Calculated properties

Within r²SCAN+rVV10, PaAsTe (I4/mmm) is found to have a volume of 25 Å³ per atom. AgPt4Mg5 (P4/mmm) was studied in r2SCAN meta-GGA, where its resistivity times mean free path along worst axis equals 15.3 ×10⁻¹⁶ Ω m². Within r2SCAN meta-GGA, barium cadmium pyrophosphate (BaCdP2O7) (P-1) is found to have a shear modulus of 29.4 GPa, a Young's modulus of 77.9 GPa, a Poisson ratio of 0.32, a density of 4.70 g/cm³, a hydrostatic bulk modulus of 71.6 GPa and a universal anisotropy index of 0.89. Within r2SCAN meta-GGA, Ni2YLaGe2 (P-3m1) is found to have a volume of 20 Å³ per atom. Within r2SCAN meta-GGA, Ag4TeF10 (I4/m) is found to have a mean Bader basin volume (Ag) of 16.6 Å³, a mean Bader basin volume (Te) of 12.6 Å³ and a mean Bader basin volume (F) of 12.7 Å³. Within r2SCAN meta-GGA, SnAlHf4N2 (P-6m2) is found to have a field gradient Vzz (Al) of -4.50 ×10²¹ V/m², a field gradient's asymmetry (Al) of 0.00, a quadrupole coupling size (Al) of 15.9 MHz, a highest NQR line (Al) of 4.78 MHz, a field gradient Vzz (Sn) of -24.0 ×10²¹ V/m² and a field gradient's asymmetry (Sn) of 0.00. InVIr2 (P4/mmm) was studied in r2SCAN meta-GGA, where its states at the Fermi level per eV per atom of its element (Ir 5d) equals 0.33, its states at the Fermi level per eV per atom of its element (V 3d) equals 0.80, its states at the Fermi level per eV per atom of its element (In 5s) equals 0.021 and its states at the Fermi level per eV per atom of its element (In 5p) equals 0.12. La3Cr2N6 (I4/mmm) was studied in r²SCAN with spin–orbit coupling, where its orbital moments (spins along c, Cr) equals -0.024 μB and its orbital moments (spins along a, Cr) equals -0.021 μB. Within r²SCAN+rVV10, SnSb4Se7 (P-3m1) is found to have a mean Bader basin volume (Sn) of 22.6 Å³, a mean Bader basin volume (Sb) of 22.7 Å³ and a mean Bader basin volume (Se) of 30.3 Å³. Within r2SCAN meta-GGA, Cu2MgBa (R-3m) is found to have a unscreened plasma energy of free electrons of 4.86 eV, a least unscreened plasma energy over polarisations of 3.48 eV, a lowest plasmon of 8.01 eV, a plasmonic quality −ε1/ε2 at 633 nm of 1.2, a sunlight absorbed by an opaque piece of 36 % and a daylight through a 10 nm film of 52 %. Within r2SCAN meta-GGA, CoFe2CrP2 (Pmc21) is found to have a mean Bader charge (Cr) of 0.98 e, a mean Bader charge (Fe) of 0.41 e, a mean Bader charge (Co) of -0.02 e and a mean Bader charge (P) of -0.89 e. Cr2VO6 (P42/mnm) was studied in HSE06 hybrid DFT, where its sizes of the largest moments within atomic spheres (Cr) equals 2.11 μB and its sizes of the largest moments within atomic spheres (V) equals 0.34 μB. Within r2SCAN meta-GGA, Al8Ni4La (I4/mmm) is found to have a mean interband ε2 from 800 to 2500 nm of 37. PtZr6Ge2 (P-62m) was studied in r2SCAN meta-GGA, where its resistivity times mean free path along worst axis equals 34.6 ×10⁻¹⁶ Ω m². InFeLa3S7 (P63) was studied in r²SCAN shifted to the HSE06 gap, where its onset of direct absorption at 1 per μm equals 3.57 eV, its theoretical onset above band gap equals 0.92 eV, its onset of direct absorption at 10 per μm equals 4.42 eV, its direct absorption at 589 nm equals 0.00 per μm and its efficiency of an ideal solar cell 0.5 μm thick by direct absorption equals 1.6 %. Li2MgCoCl6 (R3) was studied in r²SCAN+U, where its net magnetic moment equals 0.0 μB per atom.